First-principles data

At the transition-state theory on PBEsol level, a single Mo adatom on Cu(111) with Cr in a quarter of its top layer (remark: not checked against measurements; the search for paths was incomplete; a saddle lies slightly off the traced path; a lower route may have been missed; functionals disagree on its spin; the added element's arrangement is assumed) shows a hopping rate per path in the easiest direction at 25 °C of 4.2e-11 s⁻¹, a hopping rate per path in the easiest direction at 100 °C of 1.5e-06 s⁻¹, a hopping rate per path in the easiest direction at 250 °C of 0.25 s⁻¹ and a hopping rate per path in the easiest direction at 400 °C of 190 s⁻¹.

According to r2SCAN meta-GGA, PtAl₂ (space group Fm3̄m, no. 225) (CaF2-type, tensile loading along [100] at a fixed hydrostatic tensile stress of 2 GPa, remaining stresses relaxed, σ and ε referenced to the hydrostatic state) (remark: past the first instability in r2SCAN) has a volumetric strain at a tensile strain of 25% of 5.5 %, a volumetric strain at a tensile strain of 27.5% of 6.4 %, a volumetric strain at a tensile strain of 30% of 7.3 %, a volumetric strain at a tensile strain of 32.5% of 8.4 %, a volumetric strain at a tensile strain of 35% of 9.8 % and a volumetric strain at a tensile strain of 37.5% of 11.0 %.

According to LAK on r²SCAN geometries, an O atom (bonded to 1 In and 3 Ga; 3.94 Å from the defect) at interstitial H (charge -1; as H on metal; nearest metals Zn at 1.7 Å, Ga at 2.0 Å, In at 2.2 Å, In at 2.3 Å and Zn at 2.9 Å) in amorphous In-Ga-Zn oxide (In:Ga:Zn = 2:3:1) (remark: such values missed their lab check; a learned potential made the glass; usually not the lowest form at this charge) has a ¹⁷O C_Q of 2.52 MHz.

At the rev-vdW-DF2 level, the reaction Co(acac)3* → Co(CH3C(O)CHC(CH2)O)(acac)2* + H* on Si-terminated CoSi2(111) precovered with 16.1 Si per nm² (1.49 nm² cell, acac: acetylacetonate) (remark: this method missed its lab check on clean surfaces' barriers; it binds differently on the clean surface) shows a transition-state destabilization relative to the clean surface, both energies referenced to the gas (positive = less stable) of 0.32 eV.